| Compound | Symmetry | System | Functional | Remark | Result |
|---|---|---|---|---|---|
| tetragonal Ba2Zr2N3F3 | P-4m2 | neutral vacancy on the N sublattice (6-fold site), 30 atoms per supercell | DFT-PBE | - | calculated E_LUMO − E_HOMO 0.000 eV |
| monoclinic HfSSe | P2/m | Nb-on-Hf substitution (next to 4 S and 2 Se), biaxial strain: -3%, strain plane: (100) ({0001} in the hexagonal basis), doping level: 1 in 8 | DFT (LDA) | doubtful: it includes the strain energy of another functional's geometry | ΔE_sub 1.85 eV |
| zincblende BAs (110) surface | - | 11.8-Å-thick slab | DFT-PBEsol | - | valence band maximum below the vacuum level 5.12 eV |
| GeSi3C3Sn | P3m1 | neutral Si vacancy (site 3 of 3), 32-atom cell | DFT-PBEsol | - | density of states N(E) averaged over approximately E_F ± 0.4 eV 0.170 states/eV per atom |
| trigonal HfGe | P-3m1 | As-on-Ge substitution, doped with 25% arsenic | DFT (LDA) | - | density of states N(E) averaged over approximately E_F ± 0.4 eV 0.728 states/eV per atom |
| orthorhombic HfZrO4 | Cmmm | - | PET-OMat-S (machine-learned potential) | - | average volume per atom 12.9 Å^3/atom |
| monoclinic MgHfRe2Fe2 | Pm | - | MACE-MPA-0 (machine-learned potential) | - | average volume per atom 15.5 Å^3/atom |
| cubic In3GaP4 | P-43m | - | PET-MAD-S 1.6+D3(BJ) (machine-learned potential) | - | transverse wave speed c_T in a polycrystalline solid 2.754 km/s; Debye temperature from elastic constants 317.2 K |
| orthorhombic SnSi3 | Fmm2 | - | PET-MAD-S 1.6 (machine-learned potential) | - | average volume per atom 24.8 Å^3/atom |
| tetragonal ZnGa2O4 | I41/amd | - | DFT-PBE | - | cell length a 5.986 angstrom; length of lattice vector c 8.461 angstrom |
| IrCo | R-3m | (11-20) surface, 9.2 Å film | DFT (LDA) | doubtful | total magnetic moment per atom 0.67 Bohr magnetons per atom |
| monoclinic GeBiSbTe4 | P21/m | - | rev-vdW-DF2 | - | effective mass of electrons 0.12 m₀ |